crystal, symmetry, case, theory, remark, result
CdPt2Ca2, "Immm, #71", "(010) surface plane, slab thickness = 8.7 Å", PBEsol, -, DOS near EF (about ±0.2 eV) 0.400 states/eV per atom
TaNb2Mo3, Cmm2, "(010) surface, 11.4 Å film", HISS, doubtful: it includes the strain energy of another functional's geometry, surface formation energy 2.9 J/m^2
SnGa2In2O8, "C2/m, #12", "neutral missing O atom (next to 1 In and 2 Sn), 39-atom supercell, referenced to the pure elements", PBEsol, -, ΔEf 3.6 eV
Al4CuRu, "P4/nbm, #125", "(101) surface plane, slab thickness = 11.7 Å", rev-vdW-DF2, doubtful: it includes the strain energy of another functional's geometry, surface formation energy 1.5 J/m^2
HgNa2Se2, "I4/mmm, #139", "(110) surface plane, slab thickness = 9.0 Å", SCAN, -, ionization energy 5.3 eV
MgCd2ZnTe4, C2, -, HSE06, -, theoretical largest Eg near the Fermi energy 2.104 eV; theoretical energy of the lowest unoccupied state relative to the highest occupied state 2.104 eV
NiSe2V2O10, "P-1, #2", "neutral missing vanadium atom, supercell of 30 atoms", SCAN+rVV10, -, total magnetization of the cell 3 μB; maximum spin magnetic moment on a single atom 1.051 μB
In6GaPAs6, Imm2, "Mg substituting for In (site 4 of 6), 1 in 12", r2SCAN, doubtful, total magnetization of the cell 0.355 μB; maximum spin magnetic moment on a single atom 0.043 μB
ZrLa2SrO6, "R3, #146", "neutral antisite Sr on the La sublattice (site 1 of 2), supercell of 70 atoms", r2SCAN+D3(BJ), -, total magnetization of the cell 1 μB; maximum spin magnetic moment on a single atom 0.086 μB
ReW3S4Se4, "Pmm2, #25", "neutral missing S atom (next to 1 Re and 2 W), supercell of 24 atoms", r2SCAN+rVV10, -, total magnetization of the cell 0.000 μB; maximum spin magnetic moment on a single atom 0.000 μB
YPd2Al, P63/mmc, -, HSE06, -, DOS near EF (about ±0.4 eV) 0.474 states/eV per atom
Sc4SeS3, "Cmmm, #65", "neutral missing Se atom, supercell of 32 atoms", HISS, -, DOS near EF (about ±0.4 eV) 0.382 states/eV per atom
Al4Ni2PtIr, "Cm, #8", -, vdW-DF-C09, -, DOS near EF (about ±0.4 eV) 0.435 states/eV per atom
MgCdSTe, I212121, "neutral O interstitial, 32-atom cell", r2SCAN, -, theoretical largest Eg near the Fermi energy 1.808 eV; theoretical energy of the lowest unoccupied state relative to the highest occupied state 1.808 eV
In4PAsBiSb, "Pm, #6", -, PBEsol, -, formation energy from the elements -0.1 eV/atom
Ga3Ba, "P63/mmc, #194", -, PBEsol, -, lowest optical phonon frequency at Γ (imaginary shown as negative) 46.78 cm^-1